Calculated properties

crystal & symmetry & theory & result \\
\hline
Br4I2Rb2Te & I4/m & SOGGA11 & mean electronic relative permittivity 2.790; long-wavelength refractive index (mean over directions) 1.670; birefringence (extraordinary less ordinary index) 0.113 \\
Ba2MgO6Te & Fm-3m & DFT-PBEsol & lowest optical phonon at the zone centre (negative if imaginary) 122.7 cm⁻¹ \\